Calculated properties

r2SCAN0 predicts that TlMgScF6 (F-43m) has a magnetic moment of 0.00 μB/atom. r2SCAN+U predicts that Fe3 K1 O7 Ti1 (P312) has a magnetic moment of 0.00 μB/atom. rev-vdW-DF2 gives PbLuAuSe3 (Cmc21) a magnetic moment of 0.00 μB/atom. r²SCAN predicts that Ga3 Pb3 Yb2 (Pmmm) has a magnetic moment of 0.00 μB/atom. r2SCAN+D3 predicts that I2 Zr1 (P-3m1) has a magnetic moment of 0.00 μB/atom. HSE gives NaAl(CO3)(OH)2 (Imma) a magnetic moment of 0.00 μB/atom. r²SCAN gives Co4 Mn1 Y1 (Cmmm) a magnetic moment of 1.65 μB/atom. HSE predicts that Fe3 Ni6 O16 Si3 (C2) has a magnetic moment of 0.57 μB/atom. r2SCAN+rVV10 predicts that Bi2 Li3 Sc1 (Ibam) has a magnetic moment of 0.00 μB/atom. GGA-PBE gives D022-Mn3Ga (I4/mmm) a magnetic moment of 0.43 μB/atom. Experiment gives it a saturation moment per atom of 0.25 μB (tetragonal D0_22, approximate value). GGA-PBE predicts that elpasolite Cs2KGaF6 has a magnetic moment of 0.00 μB/atom. r²SCAN gives Ca2 Mg1 O7 Si2 (P-1) a magnetic moment of 0.00 μB/atom. r²SCAN gives H12 Na4 Ta5 W4 (I4/mmm) a magnetic moment of 0.00 μB/atom. r2SCAN+rVV10 gives CdThV2O8 (I-4m2) a magnetic moment of 0.00 μB/atom. r²SCAN predicts that Co2 Ta3 (P4/mbm) has a magnetic moment of 0.00 μB/atom. r2SCAN+U predicts that Mg3Fe3O8 (C2/m) (remark: the magnetic order is undecided) has a magnetic moment of 1.00 μB/atom. r2SCAN+U gives KNiF2 (P4/mmm) a magnetic moment of 0.00 μB/atom. r2SCAN+U gives Co1 F1 I4 Y1 (P-42c) (remark: the magnetic order is undecided) a magnetic moment of 0.00 μB/atom. r2SCAN+U predicts that Mg1 O6 Pa2 (Immm) has a magnetic moment of 0.00 μB/atom. r²SCAN gives Ag3 O2 (Immm) a magnetic moment of 0.00 μB/atom. r2SCAN+rVV10 gives CaRu2SiAs (I4mm) a magnetic moment of 0.00 μB/atom. r2SCAN+D4 predicts that F4 N2 S4 (P-1) has a magnetic moment of 0.00 μB/atom. r2SCAN+rVV10 gives Hf4TaNb3O18 (P1) a magnetic moment of 0.00 μB/atom. r2SCAN+rVV10 gives Li2 S4 Sn1 Sr1 (I-42m) a magnetic moment of 0.00 μB/atom.